First-principles data

Within r²SCAN+U, orthorhombic cobalt tin oxide CoSn2O5 (Cmcm) is found to have a magnetic moment per atom of 0.00 μB/atom.

cubic hafnium tungsten nitride HfW3N4 (Pm-3m) was studied in PBEsol+DMFT at 600 K, paramagnetic, where its DMFT mass renormalization equals 1.18, its γ_DMFT per f.u. equals 11.9 mJ/(mol K²), its equal-time local moment from DMFT equals 1.64 Bohr magnetons, its DMFT persistent local moment equals 0.18 Bohr magnetons and its DMFT gap in the paramagnetic phase equals 0.0 eV.

hexagonal zirconium lead carbide Zr2PbC (P6_3/mmc) was studied in r2SCAN meta-GGA, where its ΔE_f equals -0.80 eV atom⁻¹.

ThCr2Si2-type BaCo2As2 (I4/mmm) was studied in r2SCAN meta-GGA, where its volume equals 19.8 Å^3/atom.

cubic iron nickel silicide Fe3NiSi (P2_13) was studied in r2SCAN meta-GGA, where its largest site-resolved magnetic moment equals 2.88 Bohr magnetons, its magnetic polarization J equals 1.75 T, its magnitude of the spin polarisation P at the Fermi energy equals 63 % and its energy gain of the FM state over the most stable alternative spin configuration equals 147 meV per magnetic atom.

Within r²SCAN+rVV10, orthorhombic magnesium beryllium selenide MgBe2Se3 (Cmc2_1) is found to have a crystallographic density D_x of 3.92 g/cm3 and a cohesive energy (E_coh) of 4.03 eV atom⁻¹.

Within r2SCAN meta-GGA, orthorhombic Cr3GeC (Cmcm) is found to have an elastic shear modulus of 95 GPa and an elastic modulus of 232 GPa.

tetragonal sodium magnesium antimonide NaMgSb (P4/nmm) was studied in diffusion Monte Carlo on cohesion (with LDA's fixed nodes), where its atomisation energy per atom calculated with diffusion QMC equals 2.38 eV atom⁻¹.

Within r2SCAN meta-GGA, the (111) face of cubic lithium manganese iridium hydride LiMnIrH6 (F-43m) is found to have a surface formation energy of 0.44 J m-2.

Within r²SCAN+U, Sc2V2O7 (Fd-3m) is found to have a magnetic moment per atom of 0.18 μB/atom.

Within r²SCAN+rVV10, orthorhombic SbSeBr (Pnma) is found to have a crystallographic density D_x of 5.35 g/cm3, a decomposition energy ΔE_d (compound minus competing phases) of -39 meV atom⁻¹ and a cohesive energy (E_coh) of 2.80 eV atom⁻¹. In the lab, it shows a density of 5.57 g/cm³ (298 K, X-ray).

Within r2SCAN meta-GGA, the (101) face of monoclinic manganese iron silicide MnFeSi2 (P2_1) is found to have a surface formation energy of 1.93 J m-2.

Within HSE06 hybrid DFT, cubic zinc manganese selenide Zn3MnSe4 (P-43m) is found to have a computed smallest direct gap of 2.47 eV.

orthorhombic niobium molybdenum oxide NbMoO4 (Cmmm) was studied in PBEsol+DMFT at 600 K, paramagnetic, where its largest instantaneous local magnetic moment along one axis from DMFT equals 2.84 Bohr magnetons, its max. long-lived local moment m_z (DMFT, PM phase) equals 2.64 Bohr magnetons and its DMFT gap in the paramagnetic phase equals 0.5 eV.

Within r2SCAN meta-GGA, rhombohedral Zr3Fe8Cu intermetallic (R3m) is found to have a ΔE_f of -0.09 eV atom⁻¹.

Within r2SCAN meta-GGA, cubic Ta2MoRe intermetallic (Fm-3m) is found to have a volume of 16.4 Å^3/atom.